| crystal | space group | case | method | result | experimental value |
|---|---|---|---|---|---|
| PdFe4Mn5 | #123 | - | PBEsol | theoretical band gap 0.0 eV | - |
| Al5Co2Hf | #139 | - | PBEsol | lattice constant a 3.940 Å; lattice constant c 14.51 Å; density 6.359 g/cm³; mean distance to the nearest neighbour 2.475 Å | - |
| KTlZn2As2 | P-3m1 | on the lattice of KTlZn2P2 | HSE06 | theoretical smallest direct gap 1.613 eV | - |
| fcc copper | - | - | vdW-DF-cx | bulk modulus 173 GPa | bulk modulus 140 GPa (cold-drawn) |
| Cd2CaSrO4 | #139 | - | LDA | theoretical band gap 0.0 eV | - |
| Pd2Se3 | #166 | - | r2SCAN+rVV10 | density of states within about 0.2 eV of the Fermi level 0.312 states/eV per atom | - |
| Si2CGe | #8 | +1.5% (001) biaxial strain | r2SCAN | longest distance from Si to its first shell of neighbours 2.331 Å; strain normal to the (001) plane -0.766 % | - |
| HfSc2MgO6 | #148 | - | r2SCAN0 | theoretical band gap 7.6 eV | - |
| FeTaN4 | #18 | - | r2SCAN | density of states within about 0.4 eV of the Fermi level 0.453 states/eV per atom | - |
| BiInSb2S3Te3 | #8 | Cm-ordered, unlike-pair fraction 100% | r2SCAN+D3(BJ) | mean electron mass 0.20 m_e | - |
| Ag4Pt7 | #12 | - | SevenNet-l3i5 (machine-learned potential) | bulk modulus 179 GPa | - |
| PtSi2O4 | #14 | - | rev-vdW-DF2 | theoretical smallest direct gap 0.894 eV | - |